First-principles data

Compound	Case	Functional	Remark	E<sub>ads</sub> before reaction (negative = bound) [eV]	ΔE<sub>rxn</sub> (separated reactants → separated products) [eV]	Reaction energy ΔE at the best site sampled, with reactants and products at infinite separation [eV]	Reaction energy ΔE<sub>r</sub> before product desorption, referenced to the separated reactants [eV]	Desorption energy E<sub>des</sub> of the gaseous product [eV]
α-cristobalite SiO<sub>2</sub>(101) surface with 4.9 single silanol groups/nm²	reaction O-GaMe2* + iPrOH → O-GaMe(OiPr)* + CH4 (co-reactant's ligand exchange; following O-H* + GaMe3 → O-GaMe2* + CH4; the grafted Ga is bonded to one O and one OH of the surface), simulation box cross-sectional area: 1.63 nm2	r2SCAN+rVV10	not checked against measurements	-1.04	-0.98	-1.30	-0.94	-0.04